First-principles data

At the DFT (PBEsol) level, the (110) intermetallic NbNi2In surface [P4/mmm] (6.6 Å film) shows an average nearest-neighbour interatomic distance of 2.541 Å, a slab thickness between the outermost nuclei of 4.799 Å and a minimum interatomic distance of 2.417 Å.
According to DFT (PBEsol), the (010) Ti4CN3 surface [C2/m] (6.0 Å film) has an average nearest-neighbour interatomic distance of 1.998 Å, a slab thickness between the outermost nuclei of 4.615 Å and a minimum interatomic distance of 1.945 Å.
At the DFT (PBE) level, the (11-20) surface of YTe (yttrium telluride) [P63/mmc] (6.4 Å film) shows an average nearest-neighbour interatomic distance of 3.010 Å, a slab thickness between the outermost nuclei of 4.462 Å and a minimum interatomic distance of 2.961 Å.
According to DFT (PBE), the (110) surface of CuSe2 [Pa-3] (4.4 Å film) has an average nearest-neighbour interatomic distance of 2.361 Å, a slab thickness between the outermost nuclei of 4.066 Å and a minimum interatomic distance of 2.340 Å.
At the DFT (PBEsol) level, the (110) surface of AlInN2 (aluminum indium nitride) [P4/mmm] (4.4 Å film) shows an average nearest-neighbour interatomic distance of 2.065 Å, a slab thickness between the outermost nuclei of 2.429 Å and a minimum interatomic distance of 1.927 Å.
At the rev-vdW-DF2 level, a 2D form of NbWS4 (niobium tungsten sulfide) [Cm] (2 layers) shows an average nearest-neighbour interatomic distance of 2.426 Å, a vertical distance between the top and bottom atoms of 9.188 Å and a mean spacing of neighbouring layers of 6.030 Å.
At the rev-vdW-DF2 level, a sheet of Ge2Al2S5 [P-3m1] (2 layers) shows an average nearest-neighbour interatomic distance of 2.516 Å, a vertical distance between the top and bottom atoms of 27.15 Å and a mean spacing of neighbouring layers of 15.14 Å.
At the DFT (PBEsol) level, the (010) surface of ScAl2In3N6 [C2/m] (14.1 Å film) shows an average nearest-neighbour interatomic distance of 2.086 Å, a slab thickness between the outermost nuclei of 12.88 Å and a minimum interatomic distance of 1.941 Å.
At the DFT (PBEsol) level, the (110) surface of TiSnS4 (titanium tin sulfide) [Imma] (7.5 Å film) shows an average nearest-neighbour interatomic distance of 2.382 Å, a slab thickness between the outermost nuclei of 5.691 Å and a minimum interatomic distance of 2.313 Å.
According to DFT (PBEsol), the (110) zincblende GaSb surface [F-43m] (8.6 Å film) has an average nearest-neighbour interatomic distance of 2.637 Å, a slab thickness between the outermost nuclei of 7.073 Å and a minimum interatomic distance of 2.626 Å.
According to DFT (PBE), the (11-20) surface of In2GaAlN4 (indium gallium aluminum nitride) [P3m1] (5.1 Å film) has an average nearest-neighbour interatomic distance of 1.936 Å, a slab thickness between the outermost nuclei of 3.664 Å and a minimum interatomic distance of 1.812 Å.
According to DFT (PBEsol), a (10-10) thin film of NiTe2 (nickel telluride) (about 10 Å thick, with P for the outermost Te) has an average nearest-neighbour interatomic distance of 2.374 Å, a vertical distance between the top and bottom atoms of 7.769 Å and a nearest-neighbour distance from a substitution site to the rest of the slab of 2.180 Å.
At the DFT (r2SCAN) level, the (0001) β-Si3N4 surface (7.3 Å film) shows an average nearest-neighbour interatomic distance of 1.673 Å, a slab thickness between the outermost nuclei of 6.359 Å and a minimum interatomic distance of 1.598 Å.
According to DFT (PBEsol), the (001) surface of HfSnSe4 (hafnium tin selenide) [I41/a] (3.4 Å film) has an average nearest-neighbour interatomic distance of 2.592 Å, a slab thickness between the outermost nuclei of 2.613 Å and a minimum interatomic distance of 2.573 Å.
According to DFT (PBEsol), the (110) intermetallic NbRu2Ti surface [Fm-3m] (6.6 Å film) has an average nearest-neighbour interatomic distance of 2.617 Å, a slab thickness between the outermost nuclei of 4.474 Å and a minimum interatomic distance of 2.549 Å.
According to DFT (r2SCAN), the (010) surface of In3P2As [Imm2] (6.3 Å film) has an average nearest-neighbour interatomic distance of 2.556 Å, a slab thickness between the outermost nuclei of 4.652 Å and a minimum interatomic distance of 2.524 Å.